{"formula": "TiSiO4", "sg": "P21/c", "case": "(010) surface, 8.8 Å film", "xc": "hybrid DFT (HSE06)", "surface energy [J/m2]": 0.79}
{"formula": "HfOsP", "sg": "#157", "case": "neutral v_P defect (next to 3 Hf and 6 Os), 27-atom host supercell", "xc": "MS2", "density of states within about 0.4 eV of the Fermi level [states/eV per atom]": 0.371}
{"formula": "Ca2ZrO4", "sg": "#55", "case": "(100) face, slab thickness = 5.7 Å", "xc": "hybrid DFT (HSE06)", "calculated band gap [eV]": 3.11}
{"formula": "WMoS2Te2", "case": "neutral S_Te defect (next to 2 Mo and 1 W) in a sheet, 36-atom host supercell", "xc": "HSE12s", "calculated widest gap near the Fermi level [eV]": 1.545, "calculated gap between filled and empty levels [eV]": 1.545}
{"formula": "Sc2IrAg", "sg": "Fm-3m", "case": "(110) surface, 9.3 Å film", "xc": "HSE12s+SOC", "work function [eV]": 3.75}
{"formula": "RhPt2Zn", "case": "(100) film, about 8 Å thick ({110} on the underlying tetragonal axes), with Ni for the outermost Pt", "xc": "DFT (LDA)", "work function [eV]": 4.99}
{"formula": "Nb2MoZn", "sg": "#123", "case": "(110) face, slab thickness = 4.6 Å", "xc": "optB86b-vdW", "density of states within about 0.2 eV of the Fermi level [states/eV per atom]": 1.469}
{"formula": "YIrSi3", "sg": "#107", "xc": "BLYP", "density of states within about 0.2 eV of the Fermi level [states/eV per atom]": 0.286}
{"formula": "Sc3ZrSb2", "sg": "#115", "case": "neutral Zr_Sb defect, supercell size: 24 atoms, reference: pure elements", "xc": "hybrid DFT (HSE06)", "remark": "doubtful: it includes the strain energy of another functional's geometry", "formation energy [eV]": 4.36}
{"formula": "Ti4NbCN4", "sg": "I4/mmm", "xc": "HSEsol", "density of states within about 0.4 eV of the Fermi level [states/eV per atom]": 0.333}
{"formula": "Pb3SnS4", "sg": "P21/m", "xc": "r2SCAN+rVV10", "volume [Å³/atom]": 25.8}
{"formula": "Zr4C2NO", "sg": "#166", "case": "neutral v_O defect, supercell size: 32 atoms, reference: pure elements", "xc": "DFT (PBEsol)", "formation energy [eV]": 4.82}